Simulation summary

* MnLaSi [No. 129]: r2SCAN average volume per atom 22 Å³ per atom